DFT results

Formula & System & Functional & Remark & ¹⁴N isotropic hyperfine coupling constant [MHz] & ¹⁴N dipolar HFCC A$_{dip}$ (A∥ = A$_{iso}$ + 2A_dip) [MHz] \\
\hline
β-silicon nitride & vacancy on the nitrogen sublattice complexed with magnesium replacing silicon, charge 0, spin 1/2, on the N site with 3 Si at a mean 1.73 Å, about Cs symmetry, nucleus: N with 3 Si at 1.69 to 1.76 Å, 3.76 Å from the atom with the most spin, mean of 2 alike & r2SCAN on HSE06 geometries & this charge is never the stable one; in a test radical the isotropic part was over 25% off the all-electron value & 6.91 & 1.78 \\